Computed values

Al2O3-on-Al0.25Ga0.75N heterostructure with (0001) substrate orientation, Al atom (bonded to 1 O at 1.77 Å, 1 F at 1.79 Å and 2 N at 1.86 to 1.89 Å; bonded to the added F; 0.6 Å into the Al0.25Ga0.75N from the interface at the Ga face (0001) of Al0.25Ga0.75N) at an N vacancy with added F (charge 0; 0.6 Å into the Al0.25Ga0.75N from the interface at the Ga face (0001) of Al0.25Ga0.75N) in a stack by HSE06 hybrid DFT (remark: one small model of the interface; the glass has partly ordered) => IAO partial charge on Al in the ground state 1.23 e
amorphous Al2O3 on bixbyite In2O3(001), Al atom (bonded to 5 O at 1.74 to 2.03 Å; 3.8 Å from the defect's centre; 1.4 Å into the amorphous Al2O3 from the interface) at an O vacancy with 2 N in place of 2 O beside it (charge +4; 0.9 Å into the amorphous Al2O3 from the interface) in a stack by HSE06 hybrid DFT (remark: one small model of the interface; includes a wider rearrangement of the stack; atoms move off their sites) => IAO partial charge on Al in the ground state 1.31 e
amorphous Al2O3 on amorphous InGaZn4O7, Al atom (bonded to 3 O at 1.77 to 1.79 Å and 1 N at 1.78 Å; bonded to the added N; 5.1 Å into the amorphous Al2O3 from the interface) at an O vacancy with added N (charge -1; 5.3 Å into the amorphous Al2O3 from the interface) in a stack by HSE06 hybrid DFT (remark: one small model of the interface) => IAO partial charge on Al in the ground state 1.29 e